PBEsol gives Ge<sub>3</sub>SSe<sub>5</sub> (P3m1, no. 156) (lattice parameters set to Sn<sub>3</sub>SSe<sub>5</sub> values) a density of states within about 0.2 eV of the Fermi energy of 0.429 states/eV per atom. PBEsol gives TiNbGe<sub>4</sub> (F222, no. 22) (under an applied pressure of 10 GPa) a density of states within about 0.2 eV of the Fermi energy of 0.290 states/eV per atom. PBEsol gives Ir2Co5Ni (C2/m) (+0.8% uniaxial strain along [100]) a density of states within about 0.2 eV of the Fermi energy of 1.270 states/eV per atom, a spin polarization near E<sub>F</sub> of -30.53 %, a maximum site-projected spin moment of 1.767 μ_B, a strain energy of 0.835 meV atom⁻¹ and a uniaxial stress (tension positive) of 2.910 GPa. PBEsol+D3(BJ) predicts that AuSb4 (C2/c) has a density of states within about 0.2 eV of the Fermi energy of 0.506 states/eV per atom. PBE predicts that W<sub>3</sub>GeSi<sub>5</sub> (Fmm2, no. 42) (remark: doubtful) has a density of states within about 0.2 eV of the Fermi energy of 0.098 states/eV per atom. LDA predicts that GaAlNAs (P3m1, no. 156) has a density of states within about 0.2 eV of the Fermi energy of 0.083 states/eV per atom. LDA predicts that 1T-CrSe<sub>2</sub> (+2% uniaxial strain parallel to [11-20]) has a density of states within about 0.2 eV of the Fermi energy of 0.634 states/eV per atom, an average electron speed at the Fermi level of 3.521 10⁵ m/s, a spin polarization near E<sub>F</sub> of 67.54 % and a maximum site-projected spin moment of 2.698 μ_B. revPBE+SOC gives WC-type MoP (biaxially strained by -0.8% in the (0001) plane) a density of states within about 0.2 eV of the Fermi energy of 0.388 states/eV per atom and an average electron speed at the Fermi level of 6.249 10⁵ m/s. PBE gives TiSi<sub>2</sub>TaC<sub>4</sub> (P3m1, no. 156) (biaxially strained by -0.8% in the (11-20) plane) a density of states within about 0.2 eV of the Fermi energy of 0.276 states/eV per atom, a strain energy of 2.061 meV atom⁻¹ and an average in-plane stress (tensile positive) of -3.159 GPa. LDA (VWN) gives FeB-type HfSi a density of states within about 0.2 eV of the Fermi energy of 0.225 states/eV per atom. PBEsol predicts that AgCuPdAl (F-43m, no. 216) (lattice parameters set to AgCuPdSn values) has a density of states within about 0.2 eV of the Fermi energy of 0.355 states/eV per atom, an average electron speed at the Fermi level of 10.32 10⁵ m/s, a VRH shear modulus G of 16.09 GPa, an E<sub>VRH</sub> of 45.14 GPa, a C11 of 79.30 GPa and a C12 of 76.92 GPa. PBE predicts that a 2D sheet of VSeTe (uniaxial ΔL/L<sub>0</sub> = +3% along the in-plane direction orthogonal to a shortest lattice vector) has a density of states within about 0.2 eV of the Fermi energy of 0.297 states/eV per atom, a spin polarization near E<sub>F</sub> of -23.24 % and a maximum site-projected spin moment of 0.879 μ_B. PBEsol predicts that CrTiNbN<sub>3</sub> (P3m1, no. 156) (biaxially strained by +2% in the (11-20) plane, cell otherwise fixed) has a density of states within about 0.2 eV of the Fermi energy of 0.402 states/eV per atom, a spin polarization near E<sub>F</sub> of -8.85 %, a maximum site-projected spin moment of 2.360 μ_B, a strain energy of 14.80 meV atom⁻¹ and an average in-plane stress (tensile positive) of 12.36 GPa. revPBE gives Ga2TeS (P4/mmm) (at 1 GPa) a density of states within about 0.2 eV of the Fermi energy of 0.313 states/eV per atom and an average electron speed at the Fermi level of 9.461 10⁵ m/s. PBE predicts that Ag (C2/m, no. 12) (biaxially strained by +2.4% in the (001) plane, cell otherwise fixed) has a density of states within about 0.2 eV of the Fermi energy of 0.284 states/eV per atom, an average electron speed at the Fermi level of 13.71 10⁵ m/s, a strain energy of 9.715 meV atom⁻¹ and an average in-plane stress (tensile positive) of 3.976 GPa. PBE predicts that Ga3B2P3Sb2 (R3m) (at 4 GPa) (remark: doubtful: the k-mesh, or the interpolation on it, may be too coarse) has a density of states within about 0.2 eV of the Fermi energy of 0.116 states/eV per atom.